First-principles data

amorphous-phase As2Se3, reaction As-Se + H2 → As-H + H-Se of one molecule with one As-Se bond, at one 2.52 Å bond picked for a low product, with the attacked As bonded to 3 Se, and the leaving Se to 2 As at an angle of 87° to the bond by r2SCAN+rVV10 (remark: a learned potential made the glass) → zero-point correction to the energy of the molecule beside the bond before it reacts (relative to the free gas and the empty glass) 0.07 eV, zero-point correction to the transition-state energy (relative to the free gas and the empty glass) 0.02 eV, zero-point correction to the reaction energy (from the free gas and the empty glass) 0.13 eV
a-SiC:H with 42 at.% H (modeled as Si40C44H60), reaction Si-Si + CH3OH → Si-OCH3 + H-Si of one molecule with one Si-Si bond, at one 2.4 Å bond picked for a low transition state and for a low product, with the attacked Si bonded to 3 C and 1 Si, and the leaving Si to 3 C and 1 Si at angles of 96°, 101° and 118° to the bond by r2SCAN+rVV10 (remark: the glass is a bond-switching model) → zero-point correction to the energy of the molecule beside the bond before it reacts (relative to the free gas and the empty glass) 0.04 eV, zero-point correction to the transition-state energy (relative to the free gas and the empty glass) -0.11 eV, zero-point correction to the reaction energy (from the free gas and the empty glass) 0.04 eV
amorphous-phase GeS2, reaction Ge-S + HBr → Ge-Br + H-S of one molecule with one Ge-S bond, at one 2.27 Å bond picked as typical, with the attacked Ge bonded to 4 S, and the leaving S to 2 Ge at an angle of 82° to the bond by r2SCAN+rVV10 (remark: a learned potential made the glass) → zero-point correction to the energy of the molecule beside the bond before it reacts (relative to the free gas and the empty glass) 0.04 eV, zero-point correction to the reaction energy (from the free gas and the empty glass) 0.08 eV